With DFT (r2SCAN), we obtain for CuAlF4 (#215) (external pressure of 6 GPa) a volume of 12.6 A^3/atom.